Computed values

SnSSe, 2D sheet, ε_yy = +2.25%, other strain components zero, y in-plane and ⊥ shortest lattice vector by PET-OMat-S (machine-learned potential) → energy relative to the unstrained cell 3.778 meV/atom, uniaxial stress, positive in tension 1.270 N/m
CuGaPCl [I212121], +2% biaxial strain in the (100) plane by PET-OMAD-S+D3(BJ) (machine-learned potential) → energy relative to the unstrained cell 3.112 meV/atom, mean in-plane stress, positive in tension 1.244 GPa